substitutional P on the Sc site at the Σ5 (310)[001] symmetric tilt grain boundary in L1₂-ordered Al₃Sc (solute replacing Sc at 2.4 Å from the GB plane, coverage of 1 atom per 1.06 nm²) was studied in r²SCAN (remark: not checked against measurements; the solute relaxes over 1 Å off that site), where its solute segregation energy, referenced to a substitutional site in bulk Al₃Sc (negative values favour segregation) equals -1.59 eV.